Calculated properties

## LaRu2AlO6 (space group Pmn21, no. 31), Hf_La, on 1 of 4 sublattice sites
r2SCAN results
ΔE_sub: -0.7 eV

## Ba2IrCuO6 (space group Fm-3m, no. 225), Co_Cu, on 1 of 4 sublattice sites
vdW-DF2 results
remark: doubtful: it includes the strain energy of another functional's geometry
ΔE_sub: -1.5 eV

## LaCuOTe (lanthanum copper oxytelluride) (space group P4/nmm, no. 129), As_Te, on 1 of 8 sublattice sites
SevenNet-l3i5 (machine-learned potential) results
ΔE_sub: 0.3 eV

## HfCoSi (space group Pnma, no. 62), Mo_Co, on 1 of 8 sublattice sites
PET-OMat-S (machine-learned potential) results
ΔE_sub: 1.4 eV

## SrZn4Si3 (space group P4/mmm, no. 123), Zr_Sr, on 1 of 4 sublattice sites
r2SCAN-L results
remark: doubtful: it includes the strain energy of another functional's geometry
ΔE_sub: 2.3 eV

## BaHf3N4 (space group P63/mmc, no. 194), Zr_Hf (site 2 of 2), on 1 of 18 sublattice sites
HSE06 results
ΔE_sub: 0.0 eV

## B1 hafnium(III) nitride, Mg_Hf, on 1 of 27 sublattice sites
MACE-MPA-0 (machine-learned potential) results
ΔE_sub: 0.9 eV

## hexagonal pentatitanium trisilicide, Au_Ti (15-fold site), on 1 of 20 sublattice sites
HSE06 results
ΔE_sub: 1.6 eV

## In4Al3PAs6 (space group R3m), Ti substituting for In (site 1 of 4), 1 in 12
r2SCAN+rVV10 results
ΔE_sub: 0.1 eV

## AgAuGa2Se4 (space group I-4, no. 82), Cd_Ag, on 1 of 5 sublattice sites
PBEsol results
ΔE_sub: 0.0 eV

## Cu3Mo2O9 (space group P-1), Br substituting for O (site 3 of 9), 1 in 18
PBEsol results
remark: doubtful: the cells may be in different spin or electronic states, so their differences needn't come from the stated change
ΔE_sub: 1.9 eV

## L12 FePd3 (space group Pm-3m, no. 221), Sc_Pd, on 1 of 24 sublattice sites
optPBE-vdW results
remark: doubtful: it includes the strain energy of another functional's geometry
ΔE_sub: -1.9 eV

## Mg4Pd2GaAl (space group P-6m2), In substituting for Pd (next to 3 Al and 8 Mg), 1 in 8
r2SCAN+SOC results
remark: doubtful
ΔE_sub: 2.1 eV

## InGa3Al4As8 (space group Cm, no. 8), Se_As (site 5 of 8), on 1 of 24 sublattice sites
PBEsol results
remark: doubtful
ΔE_sub: 0.3 eV

## Co2ZrSi2 (space group I4/mmm), Ga substituting for Co, 1 in 10
r2SCAN results
ΔE_sub: 1.6 eV

## Pd3Tl2Se2 (space group R-3m, no. 166), S_Se, on 1 of 8 sublattice sites
PBEsol results
ΔE_sub: -0.1 eV